Crystal & System & Method & Remark & Spin-up minus spin-down s-electron count in the atomic PAW sphere [electrons] & Spin-up minus spin-down p occupancy of the atom's PAW sphere [electrons] & Spin-up minus spin-down d occupation in the atom's PAW sphere [electrons] \\
\hline
a-InGaZnO4 (cooling rate 3 K/ps) & Ga atom (neighbours O at 1.81, 1.82, 1.83 and 1.87 Å; nearest metal In at 2.97 Å; 3.51 Å from the defect) at interstitial H (charge 0; as H on metal; nearest metals Zn at 1.7 Å, Ga at 2.1 Å, Zn at 2.8 Å, Ga at 3.2 Å and In at 3.4 Å) & HSE06 on r2SCAN geometries & a learned potential made the glass; this form is never the stable one in HSE06 & -0.001 & 0.001 & 0.002 \\